* bare Cu(111) surface, reaction [C4H9S]* + Si(NCO)4 → NCO* + [C4H9S]Si(NCO)3 at a full inhibitor layer of butanethiol (bound by BuSH → C4H9S* + ½ H2; 6.1 per nm²), less one molecule per cell,, 1.48 nm² surface unit cell, gas-phase pressure of 10 Pa: transition-state theory on rev-vdW-DF2//r2SCAN+rVV10 (remark: not checked against measurements; with estimated vibrations) Arrhenius activation energy of the reaction from the adsorbed state at 250 °C 2.19 eV, decadic logarithm of the rate coefficient in s⁻¹ for reaction out of the adsorbed state at 250 °C -9.3, common logarithm of the rate coefficient for the reverse process (per second) at 250 °C -0.6, log10 of the reaction probability per surface collision at 250 °C -22.3
* methylated amorphous SiO2 with 2.8 Si-CH3/nm² and 1.4 OH/nm² (model of SiOCH), reaction O-H* + Si(NCO)4 → O-Si(NCO)3* + HNCO, 1.45 nm² surface unit cell, gas-phase pressure of 10 Pa: transition-state theory on ωB97M-V//r2SCAN+rVV10 (remark: r2SCAN+rVV10 missed its lab check on sticking probabilities; one patch of a glass that a learned potential made; the slab may have a lower form) Arrhenius activation energy of the reaction from the adsorbed state at 250 °C 1.48 eV, decadic logarithm of the rate coefficient in s⁻¹ for reaction out of the adsorbed state at 250 °C -1.5, common logarithm of the rate coefficient for the reverse process (per second) at 250 °C -5.4, log10 of the reaction probability per surface collision at 250 °C -12.6
* (2×1)-reconstructed Si0.5Ge0.5(100) with each dimer atom capped by one H, reaction Si-H* + PH2(tBu) → Si-PH(tBu)* + H2 (PH2(tBu) = (tert-butyl)phosphine), 1.22 nm² surface unit cell, gas-phase pressure of 10 Pa: transition-state theory on ωB97M-V//r2SCAN+rVV10 (remark: r2SCAN+rVV10 missed its lab check on sticking probabilities; one random arrangement of the alloy; with estimated vibrations) Arrhenius activation energy of the reaction from the adsorbed state at 250 °C 2.19 eV, decadic logarithm of the rate coefficient in s⁻¹ for reaction out of the adsorbed state at 250 °C -9.1, common logarithm of the rate coefficient for the reverse process (per second) at 250 °C -5.3, log10 of the reaction probability per surface collision at 250 °C -21.9
* OH-terminated wurtzite ZnO(0001) with a bridging hydroxyl density of 5.6 nm⁻², reaction Ru(tmm)(CO)3 → RuC7H6O3* (in which the surface's O-H bond parts; Ru(tmm)(CO)3 = tricarbonyl(trimethylenemethane)ruthenium) at a full inhibitor layer of (dimethylamino)trimethylsilane (bound by SiMe3(NMe2) + H* → SiC3H9* + C2H7N; 2.8 per nm²), 1.44 nm² surface unit cell, gas-phase pressure of 10 Pa: transition-state theory on rev-vdW-DF2//r2SCAN+rVV10 (remark: not checked against measurements; the polar slab has an unscreened field; with estimated vibrations) Arrhenius activation energy of the reaction from the adsorbed state at 250 °C 1.91 eV, decadic logarithm of the rate coefficient in s⁻¹ for reaction out of the adsorbed state at 250 °C -5.4, common logarithm of the rate coefficient for the reverse process (per second) at 250 °C 11.5, lg(rf / s⁻¹) per site, reverse reaction excluded, T = 250 °C -16.7